DFT results

compound & system & method & phenolic O–Cu bond distance [Å] & Cu–N(ring) bond length [Å] & shortest Cu–O$_w$ bond distance [Å] & longest Cu–O(H2O) bond [Å] \\
\hline
[Cu(C$_9$H$_6$NO)(H$_2$O)$_4$]+ in aqueous media & octahedral, doublet, ligand bound by 1 phenolic O and 1 ring N; ligand, in any protonation state: 8-hydroxyquinolinate & B3LYP-D4/C-PCM with no outer waters & 1.955 & 1.996 & 2.055 & 2.440 \\